DFT-r2SCAN predicts that CrV12Ge3 (Pmmm) has a first-neighbor distance r(V–V) of 2.25 Å, a shortest V–Cr bond length of 2.59 Å and a shortest V–Ge bond length of 2.63 Å.
DFT-r2SCAN gives B (elemental boron) (P4_2/nnm) a first-neighbor distance r(B–B) of 1.70 Å.